With DLPNO-CCSD(T)/CBS//B3LYP-D4 plus ωB97M-V/SMD solvation, we obtain for the Si(SiH3)F2-H + H2O2 reaction (aqueous Si-H oxidation, cluster model of Si) (explicit solvation by 3 extra waters, 1 molar etchant, oxidation in more than one elementary step) (remark: this method missed its lab check) a ΔG(separated reactants → reactant complex) at 25 °C of 30.3 kJ mol⁻¹, an activation free energy ΔG‡ from the isolated reactants to TS1 at 25 °C (H transfer with formation of the Si-O bond) of 47.5 kJ mol⁻¹, a G_rel of the intermediate (adduct, 25 °C, separated reactants as reference) of 42.1 kJ mol⁻¹, a free energy of the second transition state (H–O bond forming, Si–H and O–O bonds breaking, hydrogen transfer) with respect to the isolated reactants at 25 °C of 94.4 kJ mol⁻¹ and a Gibbs free energy of the product complex relative to the separated reactants at 25 °C of -444.8 kJ mol⁻¹.

With r2SCAN-D4/SMD//B3LYP-D4, we obtain for Al–O bond cleavage in the Al silicate cluster model [Al(OH)3-OSi(OH)3]⁻ by OH⁻ in aqueous solution (1 M etchant, +3 explicit H2O, hydrolytic cleavage) (remark: this method missed its lab check; continuum solvation is poor at so high a charge; includes the metal's uptake of water; the metal may hold too few waters; forms with a further bridge, which can be much lower, were left out) a ΔG(separated reactants → reactant complex) at 25 °C of -8.6 kJ mol⁻¹, an activation free energy ΔG‡ for breaking the Al-O bond at 25 °C (referenced to infinitely separated reactants) of 33.3 kJ mol⁻¹ and a Gibbs free energy of the product complex relative to the separated reactants at 25 °C of 8.3 kJ mol⁻¹.

With r2SCAN-D4/SMD//B3LYP-D4, we obtain for the aqueous oxidation of the Si-Ge bond of SiH(OH)2-GeH3 (a cluster model of SiGe) by H2O2 (3 further explicit waters, etchant at 1 mol/L, multistep oxidation) (remark: this method missed its lab check) a ΔG(separated reactants → reactant complex) at 25 °C of 15.3 kJ mol⁻¹, a relative free energy ΔG of the adduct IM1 at 25 °C (separated reactants taken as zero) of 61.9 kJ mol⁻¹, a Gibbs free energy change from the separated reactants to the second intermediate, an adduct, at 25 °C of 43.1 kJ mol⁻¹, a Gibbs energy of the third transition state relative to the separated reactants (Ge-O forms, Si-Ge breaks, O-O breaks and H transfer, 25 °C) of 39.7 kJ/mol and a Gibbs free energy of the product complex relative to the separated reactants at 25 °C of -457.5 kJ mol⁻¹.

Calculations on cleavage by HF in water of the Si–N bond of a corner Si(NH2)-NH unit in the silicon nitride cage cluster Si4(NH)6 with its remaining corners capped by H (direct reaction in 1 M etchant without forming an adduct, 3 extra explicit solvent waters) with LC-ωPBE-D3(BJ)/SMD//B3LYP-D4 (remark: this method missed its lab check) yield a ΔG(separated reactants → reactant complex) at 25 °C of -0.6 kJ mol⁻¹, a Gibbs free energy of the transition state (Si–F formation, Si–N cleavage) relative to the separated reactants at 25 °C of 3.2 kJ mol⁻¹ and a Gibbs free energy of the product complex relative to the separated reactants at 25 °C of -102.7 kJ mol⁻¹.